Calculations on ilmenite CdSnO3 (R-3, no. 148) with PBE (remark: doubtful: it includes the strain energy of another functional's geometry) yield an energy relative to the R3m structure of -229.7 meV/atom.